DFT results

| formula | case | theory | remark | solute segregation energy to the lowest-energy site from a substitutional site in bulk Rh (negative if bound) [eV] |
|---|---|---|---|---|
| fcc Rh Σ11 (113)[1-10] symmetric tilt grain boundary containing Si solute | one solute atom per 0.84 nm² | DFT-PBEsol | the same calculation in r2SCAN missed its lab check | -0.31 |